Simulation summary

r²SCAN predicts that a neutral calcium antisite on the antimony site (Ca_{Sb}) (site 1 of 3) in calcium gold silver antimonide (Ca₂AuAgSb₄) (No. 115) (32-atom cell, from the pure elements) has a formation energy of -0.78 eV.
PBEsol+D3 gives a neutral carbon antisite on the silicon site (C_{Si}) (site 1 of 3) in SnSi₅C₆ (No. 5) (36-atom cell, from the pure elements) (remark: doubtful: it includes the strain energy of another functional's geometry) a formation energy of 4.08 eV.
PET-OMat-S (machine-learned potential) predicts that a neutral vacancy on the gallium sublattice (V_{Ga}) (site 1 of 2) in gallium bismuth selenide (Ga₂BiSe₄) (No. 126) (28-atom cell, from the pure elements) has a formation energy of 4.17 eV.
PET-OMAD-S (machine-learned potential) gives a neutral N vacancy (next to 3 Hf and 2 Mo) in HfMoN2 (P-6m2) (32-atom cell, from the pure elements) a formation energy of 2.32 eV.